r2SCAN+rVV10 run on K2Li2ZrTe4 (C2), Sb-on-Zr substitution (Sb_Zr), 1-in-4 replacement finished: cell spin magnetic moment = 1 Bohr magnetons, largest local spin magnetic moment μ_spin = 0.122 Bohr magnetons
HSE06 run on BaTeI (C2/m), Se-on-I substitution (Se_I), 1-in-10 replacement (remark: doubtful) finished: cell spin magnetic moment = 1 Bohr magnetons